DFT results

gaseous In(CH3)3 by rev-vdW-DF2//r2SCAN+rVV10 (remark: only r2SCAN+rVV10 has a lab check's verdict) => ΔE$_{dimerization}$ per dimer (negative if bound) -0.30 eV